Within DFT (PBEsol), FePtCu2 [P4mm] is found to have an electronic DOS in a window of about ±0.4 eV centered on the Fermi energy of 0.661 states/eV per atom, an electron spin polarization in an energy window around E_F of -37.29 % and a max. atomic spin moment m_s of 2.719 μ_B.
Within HSE06 hybrid DFT, a S atom occupying a P lattice site (site 1 of 2) in Sc4P3Te [P63/mmc] (1/18 substitution) is found to have an electronic DOS in a window of about ±0.4 eV centered on the Fermi energy of 0.238 states/eV per atom.
Within r2SCAN meta-GGA, a neutral Cu vacancy (4-fold site) in Sr2PdCu3Sn4 [P-4m2] (supercell size: 30 atoms) is found to have an electronic DOS in a window of about ±0.4 eV centered on the Fermi energy of 0.436 states/eV per atom.
A neutral Zr antisite on the Ti site in ZrTiTe4 [P2/m] (supercell size: 24 atoms) was studied in r²SCAN+D3(BJ)-ATM, where its electronic DOS in a window of about ±0.4 eV centered on the Fermi energy equals 0.361 states/eV per atom.
YAu6Al [C2/m] was studied in GAM, where its electronic DOS in a window of about ±0.4 eV centered on the Fermi energy equals 0.298 states/eV per atom.
Within r2SCAN meta-GGA, a neutral In vacancy in CeCu2In [Fm-3m] (supercell size: 32 atoms) is found to have an electronic DOS in a window of about ±0.4 eV centered on the Fermi energy of 0.770 states/eV per atom, an electron spin polarization in an energy window around E_F of 46.03 % and a max. atomic spin moment m_s of 0.816 μ_B.
NbSi4C5 [I-4m2] was studied in GFN1-xTB (tight binding), where its electronic DOS in a window of about ±0.4 eV centered on the Fermi energy equals 0.344 states/eV per atom.
Within DFT (PBEsol), a Fe atom occupying a Mn lattice site (site 3 of 4) in Zr3TaMn8 [Cm] (1/24 substitution) is found to have an electronic DOS in a window of about ±0.4 eV centered on the Fermi energy of 1.265 states/eV per atom, an electron spin polarization in an energy window around E_F of 16.68 %, a net spin magnetization integrated over the cell of 16.99 μ_B and a max. atomic spin moment m_s of 1.434 μ_B.
Al substituting for Mg (next to 5 Mg, 8 Rh and 1 Sc) in Mg4ScRh5 [P4/mmm] (1 in 16) was studied in DFT (PBEsol), where its electronic DOS in a window of about ±0.4 eV centered on the Fermi energy equals 0.551 states/eV per atom.
Within MGGAC, Y3Pd3Ag2 [P63/mcm] is found to have an electronic DOS in a window of about ±0.4 eV centered on the Fermi energy of 0.600 states/eV per atom.
A Mn atom occupying a Ni lattice site in Mg2Ni3As [R-3m] (1/12 substitution) was studied in r2SCAN meta-GGA, where its electronic DOS in a window of about ±0.4 eV centered on the Fermi energy equals 0.466 states/eV per atom, its electron spin polarization in an energy window around E_F equals 0.89 %, its net spin magnetization integrated over the cell equals 3.064 μ_B and its max. atomic spin moment m_s equals 3.370 μ_B.
Within DFT (PBEsol), Ta4Nb3 [C2/m] is found to have an electronic DOS in a window of about ±0.4 eV centered on the Fermi energy of 1.361 states/eV per atom.
An As atom occupying a W lattice site in D019 WIr3 (1/6 substitution) was studied in r2SCAN meta-GGA, where its electronic DOS in a window of about ±0.4 eV centered on the Fermi energy equals 0.545 states/eV per atom.
Within r²SCAN+rVV10, VCl2I [Amm2] (remark: doubtful: the average over energy may be far from the value at the Fermi level itself, and can even change the other way) is found to have an electronic DOS in a window of about ±0.4 eV centered on the Fermi energy of 0.365 states/eV per atom.
Within BEEF-vdW, ZrFeCo2 [C2/m] is found to have an electronic DOS in a window of about ±0.4 eV centered on the Fermi energy of 1.092 states/eV per atom, an electron spin polarization in an energy window around E_F of -41.35 % and a max. atomic spin moment m_s of 2.351 μ_B.
HgSb2 [P-3m1] was studied in BEEF-vdW, where its electronic DOS in a window of about ±0.4 eV centered on the Fermi energy equals 0.333 states/eV per atom.
Within rev-vdW-DF2, a Bi atom occupying a Ta lattice site (site 1 of 2) in 4Hc-tantalum diselenide (1/12 substitution) is found to have an electronic DOS in a window of about ±0.4 eV centered on the Fermi energy of 0.639 states/eV per atom.
Within DFT (PBEsol), Cl substituting for Se in AgInSe2 [R-3m] (1 in 26) is found to have an electronic DOS in a window of about ±0.4 eV centered on the Fermi energy of 0.316 states/eV per atom.
A Lu atom occupying a Bi lattice site in anti-ThCr2Si2-type La2BiO2 (1/5 substitution) was studied in HSE06 hybrid DFT (remark: doubtful: a missing or small moment may come from starting with too little spin, or none), where its electronic DOS in a window of about ±0.4 eV centered on the Fermi energy equals 0.140 states/eV per atom.
Within DFT (PBEsol), Co2Ni5Ir [I4/mmm] is found to have an electronic DOS in a window of about ±0.4 eV centered on the Fermi energy of 1.330 states/eV per atom, an electron spin polarization in an energy window around E_F of -55.79 % and a max. atomic spin moment m_s of 1.782 μ_B.
Within TM, a W atom occupying a Hf lattice site in Hf2NbMo3 [R-3m] (1/8 substitution) is found to have an electronic DOS in a window of about ±0.4 eV centered on the Fermi energy of 0.611 states/eV per atom.
Within r2SCAN meta-GGA, AgSnBi [R-3m] is found to have an electronic DOS in a window of about ±0.4 eV centered on the Fermi energy of 0.272 states/eV per atom.
Nb13Au3 [Amm2] was studied in r2SCAN meta-GGA, where its electronic DOS in a window of about ±0.4 eV centered on the Fermi energy equals 0.814 states/eV per atom.
Within HSE06 hybrid DFT, In3AsSb2 [C2/m] is found to have an electronic DOS in a window of about ±0.4 eV centered on the Fermi energy of 0.311 states/eV per atom.
Within optB86b-vdW, Zr3Ti3GeSi2 [P31m] is found to have an electronic DOS in a window of about ±0.4 eV centered on the Fermi energy of 0.801 states/eV per atom.
Within DFT (PBEsol), TbB6 [Pm-3m] (remark: doubtful) is found to have an electronic DOS in a window of about ±0.4 eV centered on the Fermi energy of 0.943 states/eV per atom.
Within rev-vdW-DF2, an Ag atom occupying an In lattice site in B1 indium(III) arsenide (1/16 substitution) is found to have an electronic DOS in a window of about ±0.4 eV centered on the Fermi energy of 0.525 states/eV per atom.
A Rh atom occupying a Pt lattice site in PtNi3CuAl3 [P4mm] (1/4 substitution) was studied in TM, where its electronic DOS in a window of about ±0.4 eV centered on the Fermi energy equals 0.443 states/eV per atom.
A W atom occupying a Ta lattice site (3-fold site) in Ta4AlC3 [P63/mmc] (3.12% W-doped) was studied in SCAN+rVV10, where its electronic DOS in a window of about ±0.4 eV centered on the Fermi energy equals 0.317 states/eV per atom.
A Zr atom occupying a Mo lattice site (site 1 of 2) in molybdenum mononitride [P63/mmc] (1/36 substitution) was studied in BLYP, where its electronic DOS in a window of about ±0.4 eV centered on the Fermi energy equals 0.427 states/eV per atom.
Within HSE06 hybrid DFT, a neutral Al antisite on the Cu site (next to 3 Ag and 9 Cu) in Ag3Cu2Al3 [P3m1] (supercell size: 32 atoms) is found to have an electronic DOS in a window of about ±0.4 eV centered on the Fermi energy of 0.254 states/eV per atom.
Within r2SCAN meta-GGA, Ba3Hf2BiO9 [P-3] (remark: doubtful: the average over energy may be far from the value at the Fermi level itself, and can even change the other way) is found to have an electronic DOS in a window of about ±0.4 eV centered on the Fermi energy of 0.180 states/eV per atom.